compound & symmetry & system & method & IP [eV] \\
\hline
Rb2CaSn2Se4 (010) surface & C2/m & 4.2 Å thin film & HSE12 & 5.08 \\
Mg2AgGaSe4 (100) surface & I-42m & 6.0 Å thin film & DFT (PBEsol) & 5.75 \\
CaYAuSn (110) surface & F-43m & 5.2 Å thin film & HSE06 hybrid DFT & 3.54 \\
Sb2SSeTe & C2/m & sheet, 2L & HISS & 5.31 \\
RbAuS2 (100) surface & P4/mbm & 15.3 Å thin film & mTASK & 5.42 \\
InGa2PSb2 & Cm & (010) surface, 6.4 Å film & r2SCAN meta-GGA & 4.96 \\
CsHO (100) surface & Pnma & 11.0 Å thin film & DFT-LDA & 3.84 \\
potassium tetrahydridoborate (KBH4) & P42/nmc & (100) facet, 4.6 Å thin film & DFT-LDA & 6.81 \\